Calculated properties

aqueous cleavage of the Si-O bond of Si(OH)3-OAs(OH)2 (a cluster model of arsenic-doped oxide) by HF with H3PO4, 3 more waters included explicitly, 1 mol dm⁻³ etchant with its components already associated, proceeds associatively; ωB97M-V/C-PCM//B3LYP-D4 (remark: this method missed its lab check; the change with temperature is unreliable); log10 of the Eyring rate per bond in s⁻¹ (80 °C, 1 mol/L of preassociated etchant) 3.0; log10 of the Eyring rate per bond in s⁻¹ (160 °C, 1 mol/L of preassociated etchant) 2.6
aqueous-phase reaction of HF2⁻ with Si(SiH3)(OH)2-SiH3 (Si cluster model) that breaks the Si-Si bond, without additional explicit water molecules, etchant 1 mol L⁻¹, associative route; LC-ωPBE-D3(BJ)/SMD//B3LYP-D4 (remark: this method missed its lab check; the change with temperature is unreliable; with so few waters the barrier may be far off); log10 of the Eyring rate per bond in s⁻¹ (80 °C, 1 mol/L of etchant) 3.6
Al–O bond rupture by aqueous HCl attack on aluminum silicate modeled as the [Al(OH)3–OSi(OH)3]⁻ cluster, explicit solvation by 3 extra waters, 1 molar etchant in preassociated form, bond from metal to entering group formed first; LC-ωPBE-D3(BJ)/SMD//B3LYP-D4 (remark: this method missed its lab check; the metal has fewer neighbors than in many solids, so may react far more easily than its film; the metal may hold too few waters; ωB97M-V's barriers on metals are below measured ones; forms with a further bridge, which can be much lower, were left out); log10 of the Eyring rate per bond in s⁻¹ (25 °C, 1 mol/L of preassociated etchant) 4.4
Si–O bond breaking mediated by two HF in the SiO2 model compound Si(OSiH3)(OH)2-OH in water, 3 more waters included explicitly, 1 mol dm⁻³ etchant with its components already associated, proceeds associatively; PBE0-D3(BJ)/SMD//B3LYP-D4 (remark: this method missed its lab check; the change with temperature is unreliable); log10 of the Eyring rate per bond in s⁻¹ (80 °C, 1 mol/L of preassociated etchant) 2.1
Si–Si bond scission in Si(OH)3-Si(OH)3 (Si cluster model) by aqueous OH⁻, 3 extra explicit H2O, [etchant] = 1 M, associative pathway; ωB97M-V/C-PCM//B3LYP-D4 (remark: this method missed its lab check; the change with temperature is unreliable; B3LYP-D4 and ωB97M-V disagree, so the saddle may be misplaced); log10 of the Eyring rate per bond in s⁻¹ (80 °C, 1 mol/L of etchant) 6.1
rupture of the silicon–carbon bond of the low-k organosilicate model compound Si(OH)3-CH3 by HF in an aqueous medium, 2 extra explicit H2O, [etchant] = 1 M, associative pathway; DLPNO-CCSD(T)/CBS//B3LYP-D4 plus ωB97M-V/SMD solvation (remark: this method missed its lab check; the change with temperature is unreliable); log10 of the Eyring rate per bond in s⁻¹ (80 °C, 1 mol/L of etchant) -15.2
aqueous-phase silicon–nitrogen bond scission by H2F3⁻ in silicon oxynitride modeled as the Si(OSiH3)2(NH2)-NHSiH3 cluster, 3 extra explicit H2O, [etchant] = 1 M, associative pathway; LC-ωPBE-D3(BJ)/SMD//B3LYP-D4 (remark: this method missed its lab check; the change with temperature is unreliable; probably overstates the barrier, as another protonated group would leave first; ωB97M-V's Si-N barriers are far below those from measured etch rates); log10 of the Eyring rate per bond in s⁻¹ (80 °C, 1 mol/L of etchant) 5.9
the aqueous cleavage of the Si-O bond of Si-OH at a corner of the cube Si8O12, whose other corners bear H (a cluster model of SiO2) by OH⁻, 3 further explicit waters, etchant at 1 mol/L, associative path; LC-ωPBE-D3(BJ)/SMD//B3LYP-D4 (remark: this method missed its lab check; the change with temperature is unreliable); log10 of the Eyring rate per bond in s⁻¹ (80 °C, 1 mol/L of etchant) 2.7
aqueous hydrolysis of the Si-O bond of Si(OH)3-OPO(OH)2 (a cluster model of phosphosilicate glass) assisted by H3PO4, 3 extra explicit H2O, [etchant] = 1 M, associative pathway; PBE0-D3(BJ)/SMD//B3LYP-D4 (remark: this method missed its lab check; the change with temperature is unreliable); log10 of the Eyring rate per bond in s⁻¹ (80 °C, 1 mol/L of etchant) 4.3
wet-chemical oxidation of the Ge-Ge bond in a Ge(GeH3)(OH)2-GeH3 cluster representing germanium by aqueous PAA (peracetic acid), stepwise oxidation mechanism, 3 additional explicit waters, etchant concentration 1 mol/L; LC-ωPBE-D3(BJ)/SMD//B3LYP-D4 (remark: this method missed its lab check; the change with temperature is unreliable; B3LYP-D4 and ωB97M-V disagree, so the saddle may be misplaced; ωB97M-V's barriers for Ge and SiGe are far above those from measured etch rates); log10 of the Eyring rate per bond in s⁻¹ (80 °C, 1 mol/L of etchant) -7.4
the aqueous oxidation of the Si-Ge bond of Si(GeH3)2(OH)-GeH3 (a cluster model of SiGe) by peracetic acid with HF, 3 further explicit waters, etchant at 1 mol/L, its parts already together, multistep oxidation; PBE0-D3(BJ)/SMD//B3LYP-D4 (remark: this method missed its lab check; the change with temperature is unreliable; ωB97M-V's barriers for Ge and SiGe are far above those from measured etch rates); log10 of the Eyring rate per bond in s⁻¹ (80 °C, 1 mol/L of preassociated etchant) 0.0
the aqueous oxidation of the Si-Si bond of SiH2(SiH3)-SiH3 (a cluster model of silicon) by H2O2, no further explicit waters, etchant at 1 mol/L, one-step oxidation; PBE0-D3(BJ)/SMD//B3LYP-D4 (remark: this method missed its lab check; the change with temperature is unreliable; another saddle is lower in this method); log10 of the Eyring rate per bond in s⁻¹ (80 °C, 1 mol/L of etchant) -12.4
the aqueous cleavage of the Si-Si bond of SiF3-Si(SiH3)3 (a cluster model of silicon) by OH⁻, 3 further explicit waters, etchant at 1 mol/L, associative path; ωB97M-V/C-PCM//B3LYP-D4 (remark: this method missed its lab check; the change with temperature is unreliable); log10 of the Eyring rate per bond in s⁻¹ (80 °C, 1 mol/L of etchant) 6.0
reaction of H3PO4 with TaO(OH)2–OTaO(OH)2 (model compound for Ta2O5) that cleaves the Ta–O linkage in aqueous solution, explicit solvation by 4 further H2O, 1 mol dm⁻³ etchant, mechanism in which the metal first coordinates the new ligand; LC-ωPBE-D3(BJ)/SMD//B3LYP-D4 (remark: this method missed its lab check; the change with temperature is unreliable; the metal has fewer neighbors than in many solids, so may react far more easily than its film; the metal may hold too few waters; ωB97M-V's barriers on metals are below measured ones; forms with a further bridge, which can be much lower, were left out); log10 of the Eyring rate per bond in s⁻¹ (80 °C, 1 mol/L of etchant) 3.4; log10 of the Eyring rate per bond in s⁻¹ (160 °C, 1 mol/L of etchant) 5.0
the aqueous cleavage of the Si-O bond of Si(OH)2F-OH by water, 3 further explicit waters, in pure water, associative path; DLPNO-CCSD(T)/CBS//B3LYP-D4 plus ωB97M-V/SMD solvation (remark: this method missed its lab check; the change with temperature is unreliable); log10 of the Eyring rate per bond in s⁻¹ (80 °C, in pure water) 0.8; log10 of the Eyring rate per bond in s⁻¹ (160 °C, in pure water) 1.1
breaking of the silicon–oxygen bond of SiF3-OSiH3, a cluster mimicking SiO2, by the F⁻ anion with the NH4⁺ cation in water, 3 more waters included explicitly, 1 mol dm⁻³ etchant with its components already associated, proceeds associatively; r²SCAN-D4/SMD//B3LYP-D4 (remark: this method missed its lab check; the change with temperature is unreliable); log10 of the Eyring rate per bond in s⁻¹ (80 °C, 1 mol/L of preassociated etchant) 8.3
aqueous GaCl2(H2O)-AsH2 + OH⁻ reaction (Ga–As cleavage, GaAs cluster model), 3 extra explicit H2O, [etchant] = 1 M, hydrolysis pathway; PBE0-D3(BJ)/SMD//B3LYP-D4 (remark: this method missed its lab check; the change with temperature is unreliable; the metal has fewer neighbors than in many solids, so may react far more easily than its film; the metal may hold too few waters; ωB97M-V's barriers on metals are below measured ones); log10 of the Eyring rate per bond in s⁻¹ (80 °C, 1 mol/L of etchant) -3.0
breaking of the In-N bond in a cluster model of InN, InCl2(H2O)-NHIn(OH)2(H2O), by HF with H3O⁺ participation in the aqueous phase, explicit solvation by 3 extra waters, 1 molar etchant in preassociated form, bond from metal to entering group formed first; PBE0-D3(BJ)/SMD//B3LYP-D4 (remark: this method missed its lab check; the change with temperature is unreliable; the metal has fewer neighbors than in many solids, so may react far more easily than its film; the metal may hold too few waters; ωB97M-V's barriers on metals are below measured ones; forms with a further bridge, which can be much lower, were left out); log10 of the Eyring rate per bond in s⁻¹ (80 °C, 1 mol/L of preassociated etchant) 2.7
wet-chemical oxidation of the Ge-Si bond in native-oxide-capped SiGe (Ge(OSiH3)(SiH3)2-SiH3 cluster) by aqueous H2O2, stepwise oxidation mechanism, 3 additional explicit waters, etchant concentration 1 mol/L; PBE0-D3(BJ)/SMD//B3LYP-D4 (remark: this method missed its lab check; ωB97M-V's barriers for Ge and SiGe are far above those from measured etch rates); log10 of the Eyring rate per bond in s⁻¹ (25 °C, 1 mol/L of etchant) -4.0
aqueous-phase attack of the HF2⁻ ion that cleaves the Si–N bond of Si(NH2)3-NH2 (a cluster representing silicon nitride), 2 extra explicit H2O, [etchant] = 1 M, associative pathway; LC-ωPBE-D3(BJ)/SMD//B3LYP-D4 (remark: this method missed its lab check; the change with temperature is unreliable; ωB97M-V's Si-N barriers are far below those from measured etch rates); log10 of the Eyring rate per bond in s⁻¹ (80 °C, 1 mol/L of etchant) 5.1
the aqueous cleavage of the Si-P bond of SiF3-PH2 (a cluster model of phosphorus-doped silicon) by HF2⁻, 3 further explicit waters, etchant at 1 mol/L, associative path; LC-ωPBE-D3(BJ)/SMD//B3LYP-D4 (remark: this method missed its lab check; the change with temperature is unreliable; rough, as its top isn't a saddle); log10 of the Eyring rate per bond in s⁻¹ (80 °C, 1 mol/L of etchant) 6.4
Zr–O bond cleavage in the zirconium silicate cluster model Zr(OH)3–OSi(OH)3 by aqueous H2O2 with the reagent's O–O bond left intact, explicit solvation by 3 further H2O, 1 mol dm⁻³ etchant, mechanism in which the metal first coordinates the new ligand; LC-ωPBE-D3(BJ)/SMD//B3LYP-D4 (remark: this method missed its lab check; the change with temperature is unreliable; the metal has fewer neighbors than in many solids, so may react far more easily than its film; the metal may hold too few waters; ωB97M-V's barriers on metals are below measured ones; forms with a further bridge, which can be much lower, were left out); log10 of the Eyring rate per bond in s⁻¹ (80 °C, 1 mol/L of etchant) 4.5
reaction of H3PO4 with SiF3–OSiH3 (model compound for SiO2) that cleaves the Si–O linkage in aqueous solution, 6 extra explicit H2O, [etchant] = 1 M, associative pathway; r²SCAN-D4/SMD//B3LYP-D4 (remark: this method missed its lab check; the change with temperature is unreliable); log10 of the Eyring rate per bond in s⁻¹ (80 °C, 1 mol/L of etchant) 5.4; log10 of the Eyring rate per bond in s⁻¹ (160 °C, 1 mol/L of etchant) 4.7
the aqueous cleavage of the Si-O bond of Si(OH)2F-OSi(OH)3 (a cluster model of SiO2) by HF, 4 further explicit waters, etchant at 1 mol/L, associative path; ωB97M-V/C-PCM//B3LYP-D4 (remark: this method missed its lab check; the change with temperature is unreliable); log10 of the Eyring rate per bond in s⁻¹ (80 °C, 1 mol/L of etchant) 3.4
aqueous-phase scission of the Si-O linkage by HF2⁻ in the Si(CH3)(OH)2-OSiH3 cluster representing an organosilicate low-κ dielectric, 6 extra explicit H2O, [etchant] = 1 M, associative pathway; LC-ωPBE-D3(BJ)/SMD//B3LYP-D4 (remark: this method missed its lab check; the change with temperature is unreliable); log10 of the Eyring rate per bond in s⁻¹ (80 °C, 1 mol/L of etchant) 1.8
aqueous Hf–N bond cleavage by HF and H3O⁺ in the Hf(OH)3-NHHf(OH)3 cluster model of an oxidized hafnium nitride surface, explicit solvation by 3 extra waters, 1 molar etchant in preassociated form, bond from metal to entering group formed first; LC-ωPBE-D3(BJ)/SMD//B3LYP-D4 (remark: this method missed its lab check; the metal has fewer neighbors than in many solids, so may react far more easily than its film; the metal may hold too few waters; ωB97M-V's barriers on metals are below measured ones; forms with a further bridge, which can be much lower, were left out); log10 of the Eyring rate per bond in s⁻¹ (25 °C, 1 mol/L of preassociated etchant) 1.6
aqueous reaction Hf(OH)3-OSi(OH)3 + H3PO4 (Hf–O cleavage, Hf silicate cluster model), explicit solvation by 3 further H2O, 1 mol dm⁻³ etchant, mechanism in which the metal first coordinates the new ligand; r²SCAN-D4/SMD//B3LYP-D4 (remark: this method missed its lab check; the metal has fewer neighbors than in many solids, so may react far more easily than its film; the metal may hold too few waters; ωB97M-V's barriers on metals are below measured ones; forms with a further bridge, which can be much lower, were left out); log10 of the Eyring rate per bond in s⁻¹ (25 °C, 1 mol/L of etchant) 3.8
reaction of water with Si(SiH3)3-Cl (a cluster model for silicon previously etched with a halogen) that breaks the Si-Cl bond in aqueous solution, neat H₂O, associative path, 4 added explicit H₂O; PBE0-D3(BJ)/SMD//B3LYP-D4 (remark: this method missed its lab check; the change with temperature is unreliable); log10 of the Eyring rate per bond in s⁻¹ (80 °C, in pure water) 6.5; log10 of the Eyring rate per bond in s⁻¹ (160 °C, in pure water) 6.1
the aqueous cleavage of the Al-As bond of AlCl2(H2O)-AsH2 (a cluster model of AlAs) by HCl, 3 further explicit waters, etchant at 1 mol/L, its parts already together, a path on which the metal first binds the new group; PBE0-D3(BJ)/SMD//B3LYP-D4 (remark: this method missed its lab check; the change with temperature is unreliable; the metal has fewer neighbors than in many solids, so may react far more easily than its film; the metal may hold too few waters; ωB97M-V's barriers on metals are below measured ones); log10 of the Eyring rate per bond in s⁻¹ (80 °C, 1 mol/L of preassociated etchant) 6.0
aqueous Si–N bond breaking in Si(NHSiH3)(OH)2–NHSiH3 (model cluster for silicon nitride) by the HO2⁻ ion without breaking its O–O bond, 3 extra explicit H2O, [etchant] = 1 M, associative pathway; LC-ωPBE-D3(BJ)/SMD//B3LYP-D4 (remark: this method missed its lab check; the change with temperature is unreliable; ωB97M-V's Si-N barriers are far below those from measured etch rates); log10 of the Eyring rate per bond in s⁻¹ (80 °C, 1 mol/L of etchant) 3.4
aqueous cleavage of the Si-O bond of Si(OH)3-OC(O)CH3 (a cluster model of deposited SiO2) by F⁻, 3 extra explicit H2O, [etchant] = 1 M, associative pathway; r²SCAN-D4/SMD//B3LYP-D4 (remark: this method missed its lab check; the change with temperature is unreliable); log10 of the Eyring rate per bond in s⁻¹ (80 °C, 1 mol/L of etchant) 7.9
aqueous-phase reaction of F⁻/NH4⁺ with the low-k OSG model cluster Si(OH)2F–CH3 that breaks the Si–C bond, 3 more waters included explicitly, 1 mol dm⁻³ etchant with its components already associated, proceeds associatively; LC-ωPBE-D3(BJ)/SMD//B3LYP-D4 (remark: this method missed its lab check; the change with temperature is unreliable); log10 of the Eyring rate per bond in s⁻¹ (80 °C, 1 mol/L of preassociated etchant) -15.5